Calculated properties

- PtSn2Nb2S10 (platinum tin niobium sulfide) (P-3m1): GAM (remark: doubtful: it includes the strain energy of another functional's geometry) E_f -0.28 eV per atom
- intermetallic ZrTaFe3Co (R3m): DFT (r2SCAN) (remark: doubtful) magnetization M 0.00 μB per atom